According to r²SCAN+rVV10, C13H13ClN4O in P-1 has a shear modulus G of 6.6 GPa, an E-modulus of 16.9 GPa, a Poisson's ratio ν of 0.28, a ρ of 1.52 g cm⁻³, a K of 11.9 GPa and a universal elastic anisotropy (A_U) of 2.4.
According to DFT (r2SCAN), Ag2MgInF7 weberite has a shear modulus G of 24.7 GPa, an E-modulus of 66.6 GPa, a Poisson's ratio ν of 0.35, a ρ of 5.26 g cm⁻³, a K of 72.0 GPa and a universal elastic anisotropy (A_U) of 0.23.